Hf0.5Zr0.5O2:Gd,Ge (P21/c monoclinic), Gd on 12.5% and Ge on 6.25% of cation sites, compensating vacancies on 3.12% of O sites, fully relaxed Hf13Zr13Gd4Ge2O62 supercell, one special quasi-random structure by hybrid DFT (HSE06) (remark: the cell is held, and may deform if free) => ε_r^S (static, mean) 18.1, smallest principal component of the clamped static dielectric tensor 15.7, intermediate principal static κ at fixed strain 18.5, largest principal static dielectric constant at fixed strain 20.0